compound & symmetry & case & method & DOS near E$_{F}$ (about ±0.2 eV) [states/eV per atom] \\
\hline
Pt$_{2}$TiSe$_{3}$Te$_{3}$ & No. 156 & on the lattice of HfPt2Se3Te3 & HSE06+D3(BJ) & 0.183 \\